Calculations on V3MoSe2Te6 (P3m1) with r2SCAN+rVV10 yield a net spin moment of 0.3 μ_B/atom. Calculations on Ca2AuP (Fm-3m) with rSCAN yield a calculated band gap of 0.5 eV. With DFT-r2SCAN, we obtain for Cd2Sn3O8 (C2/m) (at 1.5 GPa) a calculated band gap of 1.9 eV. With DFT-r2SCAN, we obtain for Na3AsSe4 (I-42m) (on the lattice of Na3SbSe4) a lowest Γ-point phonon frequency excluding acoustic modes (imaginary reported as negative) of 36.92 1/cm, an ε_∞ (isotropic average) of 3.790 and a static refractive index n(0) averaged over directions of 1.947. Calculations on ZrFeRhGa (F-43m) (+0.75% biaxial strain in the (001) plane) with DFT-HSE06 yield a lowest Γ-point phonon frequency excluding acoustic modes (imaginary reported as negative) of 187.6 1/cm. With DFT-HSE06, we obtain for Zn2CdHgS4 (P-42m) a highest Γ-point phonon frequency of the simulation cell of 304.3 1/cm and a ΔH_mix relative to Cd3HgS4 (P-43m) and Zn3HgS4 (P-43m) of 5.983 meV per atom. Calculations on Hg2Zn3S2Te3 (R3m) (-0.5% biaxial strain in the (10-10) plane) with PET-OMat-S (machine-learned potential) (remark: without LO-TO splitting) yield a maximum zone-center phonon frequency (no LO-TO splitting) of 302 1/cm. With DFT (LDA), we obtain for Au2Bi2O2SSe (P4mm) a formation energy per atom of -0.7 eV per atom.